rhombohedral FeNiF6 (space group R-3, #148) by LAK → calculated band gap 0.00 eV